crystal & case & method & Ga 4s share of the orbital emptied by vertical ionization [%] & N 2p share of the orbital emptied by vertical ionization [%] & Ga 4p share of the orbital emptied by vertical ionization [%] & H 1s share of the orbital emptied by vertical ionization [%] \\
\hline
gaseous Ga(NMe2)2 & name: bis(dimethylamido)gallium & ωB97M-V//ωB97X-D3(BJ) & 29 & 27 & 26 & 5 \\